Simulation summary

When C6H10Br2HgN2S4 in P-1 is calculated with r²SCAN+rVV10 shifted to the HSE06 gap, the n_∞ is 1.94, the electronic contribution to the dielectric constant is 3.77, the n at 589 nm is 2.01, the birefringence in the long-wavelength limit is 0.268, the birefringence (λ = 589 nm) is 0.306 and the reciprocal dispersive power is 18.